Calculated properties

HISS predicts that the oxygen vacancy after NH addition in the near-interface region of an all-amorphous SiO₂-on-InGaZnO₄ stack (model #2) (0.5 Å from interface 1 on the amorphous InGaZnO₄ side) (remark: one site in one model; a metastable level in HSE06; the passivant doesn't stay bonded at the defect; includes a wider rearrangement of the stack; the same calculation in HSE06 missed its lab check) has a +3/+2 CTL referenced to the VBM of amorphous InGaZnO₄ of 1.47 eV.
DFT-r2SCAN gives V_O–2H complex near the interface of a-Al₂O₃ on a-InGaZnO₄ (5.1 Å from interface 2 on the amorphous Al₂O₃ side) (remark: one site in one model; one charge is only metastable; the passivant doesn't stay bonded at the defect; includes a wider rearrangement of the stack; an unsure charge correction; the same calculation in HSE06 missed its lab check) a +4/+2 CTL referenced to the VBM of amorphous InGaZnO₄ of 1.89 eV.